one-shot HSE06 on r2SCAN+rVV10 orbitals and geometries gives an isolated slab with 6 metal-atom layers built from bulk ferroelectric Pca21 Hf0.5Zr0.5O2 in the (001) orientation (slab with 1 O replaced per side in a 26 Å² cell (2 Cl per replaced atom), c as the polar axis, Hf planes alternating with Zr planes, positive/negative faces defined as cut) (remark: not checked against measurements; the film left that phase as it relaxed, and what it became depends on the search; the k-mesh can miss a band edge) a computed band gap (counting any surface states) of 4.86 eV.

DFT-PBEsol gives HfO2 (polar orthorhombic, No. 29) doped with La and Ta on 6.25% and 6.25% of the cation sites respectively (on a (001) polar-phase template at -2% epitaxial strain, in its own energetically favored orientation, one Hf28La2Ta2O64 quasirandom configuration) (remark: not checked against measurements) a computed band gap (counting any defect levels) of 3.64 eV.

HSE06 on r2SCAN+rVV10 geometries gives Hf0.75Zr0.25O2 (polar orthorhombic Pca2₁) doped with Ca on 3.12% of the cation sublattice and charge-balanced by vacancies on 1.56% of O sites (zero stress, single Hf23Zr8CaO63 SQS cell, homogeneous polarization switching with polar and spacer layers interchanged) (remark: another path to the same state is lower) a computed band gap (at the transition state) of 5.22 eV.

DFT (LDA) gives a parallel bilayer of H-WTe2 on PtS2 in AbC AbA stacking (anion positions in capital letters, lowest plane first, strained to remove the lattice mismatch) (remark: not checked against measurements) a computed band gap of 0.72 eV.

DFT (LDA) predicts that zinc blende GaN with Zn on 12.5% of the cation sites and Sn on 12.5% of the cation sites (stress-free, one quasi-random Ga36Zn6Sn6N48 cell) (remark: the same calculation in HSE06 missed its lab check) has a computed band gap (counting any defect levels) of 0.84 eV.

HSE06 on r2SCAN+rVV10 geometries gives w-BeO:Zn with Zn at 50% of cation sites (zero pressure, single Be24Zn24O48 SQS realization, lowest switching path found with all atoms free to move independently, 48 f.u.) a computed band gap (at the transition state) of 4.01 eV.

HSE06 on r2SCAN+rVV10 geometries predicts that wurtzite-structure AlN containing 16.7 at.% magnesium and 16.7 at.% hafnium relative to total cations ((0001)-oriented film at +1% epitaxial strain, biaxial, one Al32Mg8Hf8N48 special quasirandom structure, uniform switching through the hexagonal layered (h-BN-type) phase) has a computed band gap (at the transition state) of 1.94 eV.

DFT-PBEsol gives Pr-doped orthorhombic Pbcn HfO2 with 6.25% of cation sites doped and charge-compensating O vacancies on 1.56% of O sites (zero stress, one Hf30Pr2O63 special quasirandom structure (SQS)) (remark: not checked against measurements; 4f levels left out) a computed band gap (counting any defect levels) of 3.47 eV.